Ca1 Ga2 Rh4 Si1 [R-3m, rhombohedral] was studied in r²SCAN, where its electric field gradient (EFG) V_zz at calcium nuclei equals -3.24 ×10²¹ V/m², its asymmetry parameter of the electric field gradient at Ca equals 0.00, its Ca quadrupolar coupling constant C_Q (absolute value) equals 3.19 MHz, its highest Ca NQR frequency equals 0.684 MHz, its electric field gradient (EFG) V_zz at gallium nuclei equals 7.26 ×10²¹ V/m² and its asymmetry parameter of the electric field gradient at Ga equals 0.00.
Within r²SCAN, ordered Cs0.5Rb1.5CdGe [Pm, monoclinic] is found to have an electric field gradient (EFG) V_zz at cesium nuclei of -5.02 ×10²¹ V/m², an asymmetry parameter of the electric field gradient at Cs of 0.16, a Cs quadrupolar coupling constant C_Q (absolute value) of 0.416 MHz, a highest Cs NQR frequency of 0.089 MHz, an electric field gradient (EFG) V_zz at cadmium nuclei of -26.3 ×10²¹ V/m² and an asymmetry parameter of the electric field gradient at Cd of 0.25.